crystal  symmetry  system  method  remark  bulk modulus B<sub>0</sub> [GPa]  measured
hexagonal CaCN<sub>2</sub> (calcium cyanamide)  No. 194  -  DFT-PBEsol  -  75  -
trigonal MgYAg<sub>2</sub>Si<sub>2</sub>  No. 164  -  PET-OMat-S (machine-learned potential)  -  79  -
tetragonal BaSrZn<sub>2</sub>  No. 123  -  PET-MAD-S 1.6 (machine-learned potential)  -  26  -
trigonal YAlO<sub>3</sub> (yttrium orthoaluminate)  No. 156  -  MACE-MPA-0 (machine-learned potential)  -  83  YAlO3 (GdFeO3-type perovskite, Pnma): bulk modulus = 192 GPa (isothermal, from high-pressure compression)
rhombohedral PbB<sub>2</sub>SiO<sub>6</sub>  No. 148  -  DFT-HSE06  -  144  -
tetragonal AgHg<sub>2</sub>AlS<sub>4</sub>  No. 121  -  PET-OMat-S+D3(BJ) (machine-learned potential)  -  62  -
tetragonal Au<sub>5</sub>AgAl  No. 123  -  PET-OMAD-S (machine-learned potential)  -  133  -
cubic Sc<sub>6</sub>Ga<sub>2</sub>O  No. 225  -  DFT-r2SCAN  -  86  -
tetragonal In<sub>2</sub>Al<sub>3</sub>As<sub>5</sub>  No. 119  -  DFT-r2SCAN  -  69  -
Sc2AlSi2  Immm  -  MACE-MPA-0 (machine-learned potential)  -  99  -
hexagonal ZnMoN<sub>2</sub>  No. 194  -  PET-MAD-S 1.6+D3(BJ) (machine-learned potential)  -  287  -
triclinic In<sub>2</sub>AlGaSe<sub>4</sub>  No. 1  -  SevenNet-0 (machine-learned potential)  -  14  -
tetragonal CdLa<sub>2</sub>N<sub>2</sub>  No. 139  -  PET-MAD-S 1.6 (machine-learned potential)  doubtful: it relaxed to a cell whose proportions differ from the given one's by over 8%  67  -
rhombohedral LiAgTa<sub>2</sub>O<sub>6</sub>  No. 146  -  DFT-PBEsol  -  135  -
orthorhombic BGaAl<sub>3</sub>As<sub>5</sub>  No. 44  -  GFN1-xTB (tight binding)  -  76  -
orthorhombic WCoPt  No. 44  -  DFT-PBEsol  -  309  -
rhombohedral MgLaCuAu  No. 160  -  PET-MAD-S 1.6 (machine-learned potential)  -  67  -
RuIrNi2Si8  P4/mmm  -  PET-OMat-S (machine-learned potential)  -  153  -
LaCoH6  R-3m  -  DFT (LDA)  -  82  -
orthorhombic HfVB<sub>4</sub>  No. 51  periodic 2/2 multilayer  PET-OMat-S (machine-learned potential)  -  260  -
trigonal Mg<sub>2</sub>BeCd<sub>3</sub>Te<sub>6</sub>  No. 156  -  PET-OMat-S (machine-learned potential)  -  37  -
orthorhombic Y<sub>2</sub>AsSe  No. 59  -  DFT-PBEsol  -  84  -
trigonal HfTi<sub>4</sub>VN<sub>6</sub>  No. 156  -  DFT-PBEsol  -  299  -
tetragonal MgNbPt<sub>2</sub>  No. 123  -  PET-OMAD-S (machine-learned potential)  -  162  -
tetragonal Ba<sub>2</sub>Sr<sub>2</sub>Zn<sub>4</sub>Si<sub>3</sub>Ge  No. 107  -  PET-OMAD-S (machine-learned potential)  -  39  -
monoclinic La<sub>2</sub>Pt<sub>2</sub>SbAs  No. 12  -  MACE-MPA-0 (machine-learned potential)  -  88  -
trigonal GaPSiTe  No. 156  -  rev-vdW-DF2  -  30  -
Ni2Si  Fm-3m  -  DFT-r2SCAN  -  184  Ni2Si (orthorhombic Pbnm, Pnma): bulk modulus = 147 GPa (x-ray diffraction)
cubic Lu<sub>3</sub>AlN  No. 221  -  PET-OMAD-S (machine-learned potential)  -  95  -
rhombohedral KLu<sub>2</sub>NbO<sub>6</sub>  No. 146  -  HSE03+SOC  -  125  -
Ca2MgTe2S  Immm  -  SevenNet-0 (machine-learned potential)  -  43  -
tetragonal HfZr<sub>3</sub>Cu<sub>2</sub>  No. 99  -  DFT-HSE06  -  111  -